We ran GGA-PBEsol on Zn3CdHg2S6 in P1 and found that its atomic volume is 21.9 Å^3/atom.

We ran MACE-MPA-0 (machine-learned potential) on half-Heusler LuPtSb in F-43m and found that its atomic volume is 23.0 Å^3/atom.